Computed values

At the HSE06-D3(BJ)//r2SCAN+rVV10 level, the reaction NH3(g) + Cl* → NH2* + HCl(g) (exchange with a surface group; the molecule's H atom bonds to the surface group's Cl atom, and the rest of the molecule stays on the surface) at a surface Al atom on (10-10) surface of AlN, otherwise clean (a neighbouring N is H-terminated, 1.23 nm² supercell) (remark: not checked against measurements; a higher saddle may lie on the way; the barrier may be largely the molecule's release from another site) shows an Ea (from the adsorbed state) of 3.10 eV, a saddle-point energy relative to the reactant asymptote of 0.91 eV, a reverse barrier height measured from the adsorbed product state of 0.28 eV and an overall kinetic barrier (largest E_later − E_earlier over all pairs of states, counting desorption) of 3.66 eV.
According to HSE06-D3(BJ)//r2SCAN+rVV10 with a ωB97M-V cluster correction, the etch step (*Si)2SiI2 + I2(g) → (*Si)SiI3 + *SiI (I2 breaking the Si-Si back bond; once the site has reacted with 1 HI) on Si(111):H (1 H per top Si) (computational cell spanning 1.15 nm² in the surface plane) (remark: r2SCAN+rVV10 missed its lab check on barriers; a lower path may exist; other bonds change too; the saddle covers only part of the step) has an energy barrier from the adsorbed reactants to the transition state of 2.01 eV, a saddle-point energy relative to the separated-reactant asymptote of 1.49 eV, a back-reaction barrier from an intermediate of 0.27 eV and an overall forward barrier (maximum energy rise between any two states in reaction order) of 2.01 eV.